SiHF* dissociation into SiH* and F* on Si-terminated C54 TiSi2(111) with 17.6 Si adatoms per nm², 1.36 nm² cell
functional: rev-vdW-DF2
remark: the layer has a lower arrangement that the search missed; the surface itself rearranges; the layer rearranges into a lower form than its reference; the search may have missed a lower arrangement of the layer
F-Si distance in the transition state (breaking bond): 1.91 Å
magnitude of the transition state's imaginary frequency (rigid slab): 193 cm-1
net Bader charge on the adsorbate in the transition state: -0.29 e
zero-point correction to the forward barrier: -0.04 eV

alpha-Al2O3 (R-3c), P on Al's site, net spin 1 μB at charge -1 and 0 μB at charge -2
functional: HSE
remark: such values missed their lab check
emission width at 0 K (hole capture at charge -2): 0.64 eV

pseudomorphic Au on V(100)
functional: GGA-PBEsol
remark: the same calculation in r2SCAN+rVV10 missed its lab check on wetting
energy per atom to add monolayer 1 from the unstrained bulk metal (negative if it wets): -0.97 eV
energy per atom to add monolayer 2 from the unstrained bulk metal: -0.08 eV
energy per atom to add monolayer 3 from the unstrained bulk metal: 0.06 eV
change in surface energy from the first monolayer, against the bulk metal: -1.77 J/m²
binding energy per atom of the first monolayer against free atoms (positive if bound): 4.70 eV
energy per atom to bury the first monolayer under the substrate's top layer: 1.35 eV

InGaZnO4 with an amorphous structure, Zn atom (neighbours O at 2.02, 2.04, 2.06, 2.18 and 2.19 Å; nearest metal In at 3.01 Å; 2.25 Å from the defect) at interstitial H (charge +1; as a hydroxyl; nearest metals Zn at 2.2 Å, In at 2.6 Å, Ga at 2.7 Å, In at 2.8 Å and Ga at 2.9 Å)
functional: LAK on r2SCAN geometries
remark: such values missed their lab check; a learned potential made the glass
quadrupole coupling C_Q of ⁶⁷Zn: -15.0 MHz
field-gradient asymmetry η: 0.68